Simulation summary

| formula | space group | system | theory | result |
|---|---|---|---|---|
| PtNi₂GeSi₂ | Pmm2, No. 25 | under 4 GPa pressure | DFT (r2SCAN) | mean atomic volume 12.8 Å3/atom |
| AuVO₂ | Ama2, No. 40 | - | PBE+U | net magnetic moment μ 0.00 μ_B/atom |